First-principles data

According to r2SCAN+rVV10//rev-vdW-DF2, acac loss from adsorbed Ru(acac)2(CO)2, giving Ru(acac)(CO)2* and acac*, over Ru(10-15) at a precoverage of 5.9 CO per nm² (1.69 nm² cell, acac: acetylacetonate) (remark: the same calculation in rev-vdW-DF2 missed its lab check on clean surfaces' barriers; DFT didn't follow the whole path) has an activation energy from the adsorbed reactant of 1.51 eV.